Simulation summary

Formula & System & Theory & Remark & Coadsorption energy of the two molecules before reaction (negative = bound) [eV] \\
\hline
β-Si3N4(0001) with 6.0 NH2 and 6.0 NH per nm² & etch step (*N)2(*NH)Si(NH2) + HF(g) + NH3(g) → (*N)(*NH)SiF(NH2) + *NH + NH3(g) (HF breaking the Si-N back bond (to *N), with NH3 as the proton's relay), 1.50 nm² cell & r²SCAN+rVV10 & not checked against measurements & -1.23 \\